Simulation summary

## Cd4Hg2STe5 (#156), (0001)-plane biaxial strain: +2%
PET-OMAD-S (machine-learned potential) results
lowest optical phonon at the zone centre (negative if imaginary): 14.40 cm⁻¹